Al2Ga6S2Se3Te3 [Pm, monoclinic], at 3 GPa
functional: PBE+D3(BJ)
volume: 24 Å³/atom